Simulation summary

hybrid DFT (HSE06) run on NaLiReI₆ (P312) (remark: not the ground state; doubtful: it includes the strain energy of another functional's geometry) finished: energy of mixing from Li2ReI6 and Na2ReI6 in the P-31m structure = 5.232 meV/atom
DFT-PBEsol run on (100)-oriented BeCdSn₂As₄ surface (I-4), 11.6 Å thin film finished: electron affinity = 4.1 eV